- ScPdAg$_4$ intermetallic (space group No. 216): r2SCAN+SOC average volume per atom 18.0 Å^3/atom